Calculated properties

* Al-terminated (100) surface of CsCl-type NiAl with one H adatom per supercell, simulation cell covering 131 Å² of surface: DFT-r2SCAN mean Al-H bond length between added atoms and the substrate 1.60 Å
* trimethylsilylated α-cristobalite SiO2(101) (2.4 OSiMe3/nm², 2.4 OH/nm²), C atom (in a molecule with no bond to the surface; bonded to 2 C and N) of intact adsorbed aniline, surface coverage 0.61 nm⁻²: PBEsol ΔSCF on r²SCAN+rVV10 geometries (remark: not checked against measurements; one of several forms of this termination) core-level C 1s binding-energy shift (relative to C bonded to N and 2 C in gaseous aniline) -0.99 eV
* the aqueous cleavage of the Ge-Ge bond of Ge(OGeH3)3-GeH3 (a cluster model of germanium under its native oxide) by OH⁻, 3 further explicit waters, etchant at 1 mol/L, associative path: ωB97M-V/SMD//B3LYP-D4 (remark: this method missed its lab check) electronic energy of the reactant complex relative to the separated reactants -42.9 kJ/mol, electronic energy of the first transition state relative to the separated reactants (Ge-O forms) -26.8 kJ/mol, electronic energy of the first intermediate relative to the separated reactants (adduct) -68.5 kJ/mol, electronic energy of the second transition state relative to the separated reactants (Ge-Ge breaks) -2.8 kJ/mol, electronic energy of the second intermediate relative to the separated reactants (with the bond broken and a new group on the center) -14.6 kJ/mol, electronic energy of the third transition state relative to the separated reactants (H transfer) 14.7 kJ/mol
* amorphous Ga-Zn oxide (Ga:Zn = 2:1), Ga atom (bonded to 4 O and 1 H; to 4 O without the defect; 1.87 Å from the defect) at an O vacancy holding two H (charge 0; as two H on metals; the missing O was bonded to 3 Ga; nearest metals Ga at 1.6 Å, Ga at 2.2 Å, Ga at 3.1 Å, Zn at 3.2 Å and Ga at 3.3 Å): LAK on r²SCAN geometries (remark: such values missed their lab check; a learned potential made the glass; the sign means little, as η is near 1) quadrupole coupling C_Q of ⁷¹Ga -26.6 MHz
* IGZO (P2/m), Hf_{In}–V_{Zn} complex, Ga and Zn ordered in rows, charge 0, spin 1/2, on the In site with 6 O at a mean 2.19 Å, about C1 symmetry, nucleus: O with 1 Hf at 2.00 Å and 2 In at 2.11 Å, 3.06 Å from the atom with the most spin: DFT-HSE06 (remark: this charge is never the stable one) principal ¹⁷O hyperfine value (smallest in size) -2.27 MHz, principal ¹⁷O hyperfine value (middle in size) -2.36 MHz, principal ¹⁷O hyperfine value (largest in size) -14.8 MHz, core-polarization part of the isotropic ¹⁷O hyperfine coupling 3.23 MHz
* the gas-phase dissociative ionization e⁻ + AlCl2(OCH2CF3) → AlCl2⁺ + OCH2CF3 + 2 e⁻: r²SCAN-D4//ωB97X-D3(BJ) (remark: not checked against measurements) thermochemical threshold energy at 0 K 12.74 eV
* clean Mo(110), surface Mo atom (bonded to 10 Mo, and to C and O of the adsorbate; 0.1 Å above the adsorbate-free surface's top heavy atom) beside intact adsorbed acetic acid, surface coverage 0.89 nm⁻²: r²SCAN on r²SCAN+rVV10 geometries Bader charge of Mo (ground state) 0.29 e, Bader charge of Mo (with the core hole, counting its charge) -0.17 e
* β-ZrF4(100) bearing one additional ZrF4 unit, ligand transfer F* + Al(CH3)3 → CH3* + AlF(CH3)2, which hands CH3 to the added Zr atom (originally bonded to 6 F), lateral cell area of 1.54 nm²: RPBE//r²SCAN+rVV10 (remark: not checked against measurements; the product has a lower form) reaction energy (from the separated reactants to the separated products) 0.93 eV, desorption energy of the gaseous product 1.54 eV
* the reaction Ti(CH3)2* → Ti(CH3)* + CH3* on Al-terminated Al3Ti(110): rev-vdW-DF2 (remark: this method puts whole depositions too far uphill) reaction energy (each species adsorbed separately) 0.67 eV
* NaCl-type Al0.67Sc0.33N with Ge on 12.5% of cation sites, compensated by 4.17% cation-site vacancies, unstressed, disorder represented by a single Al24Sc16Ge6N48 quasirandom cell: DFT-r2SCAN (remark: not checked against measurements) lattice constant a 4.237 Å
* the aqueous cleavage of the Mo-O bond of MoO2(OH)-OMoO2OH (a cluster model of MoO3) by NH2OH (by its O), 3 further explicit waters, etchant at 1 mol/L, a path on which the metal first binds the new group: LC-ωPBE-D3(BJ)/SMD//B3LYP-D4 (remark: this method missed its lab check; includes the metal's uptake of water; the metal may hold too few waters; forms with a further bridge, which can be much lower, were left out) Gibbs energy of the reactant complex relative to the separated reactants (25 °C) -31.1 kJ/mol, Gibbs energy of the first transition state relative to the separated reactants (Mo-O forms and H transfer, 25 °C) -9.1 kJ/mol, Gibbs energy of the intermediate relative to the separated reactants (with the bond whole and a new group other than water on the metal, 25 °C) -15.4 kJ/mol, Gibbs energy of the product complex relative to the separated reactants (25 °C) 13.6 kJ/mol
* diamond (carbon), Li_{C} defect, ground-state structure at each charge state q: DFT-HSE06 (remark: the spin is unsure) relaxation volume (charge 0) 5.7 Å³, slope of the formation energy with tensile biaxial strain in the (001) plane (charge 0, minimum over orientations) -295 meV/%, slope of the formation energy with tensile biaxial strain in the (001) plane (charge 0, maximum over orientations) -291 meV/%, slope of the formation energy with tensile strain under uniaxial stress along [110] (charge 0, minimum over orientations) -170 meV/%, slope of the formation energy with tensile strain under uniaxial stress along [110] (charge 0, maximum over orientations) -119 meV/%
* gas-phase dissociative ionization e⁻ + HfMeCl2 → HfCl2 + CH3⁺ + 2 e⁻: r²SCAN-D4//ωB97X-D3(BJ) (remark: not checked against measurements) thermochemical threshold energy at 0 K 13.34 eV
* zinc-blende Si0.5Ge0.5 (F-43m), Ga_{Si}–H_{i} complex, ordered alloy, q = 0, point group Cs: HSE06 at r²SCAN's lattice bond length H-Ge (at the defect, 64-site cell, one k-point) 1.577 Å
* dissociation of adsorbed MoO2Cl into adsorbed MoOCl and O on Mo/N-terminated β-Mo2N(001): harmonic transition-state theory on optB88-vdW//rev-vdW-DF2 (remark: the same calculation in rev-vdW-DF2 missed its lab check on barriers) log10 of the forward rate constant in s⁻¹ (200 °C) 3.0, log10 of the forward rate constant in s⁻¹ (300 °C) 4.8, log10 of the forward rate constant in s⁻¹ (400 °C) 6.0, log10 of the backward rate constant in s⁻¹ (300 °C, per site at unit coverages) 6.6
* amorphous In-Zn oxide (In:Zn = 1:1), In atom (with a share of the trapped electrons; neighbours O at 2.06, 2.23, 2.24 and 2.26 Å; nearest metal Zn at 2.73 Å; 4.39 Å from the defect) at interstitial H (charge -1; as a hydroxyl; nearest metals Zn at 2.4 Å, Zn at 2.5 Å, In at 2.5 Å, In at 2.6 Å and In at 2.7 Å): HSE06 ΔSCF on r²SCAN geometries (remark: not checked against measurements; a learned potential made the glass; it may ionize in a larger cell; metals trap two of the electrons, and in HSE06 such forms are almost never as stable as charge +1; includes a lasting rearrangement of the glass; without the cell's charged background, about 0.2 eV higher per unit of positive charge) core-level In 3d binding-energy shift (relative to its element's mean in the defect-free film) -0.57 eV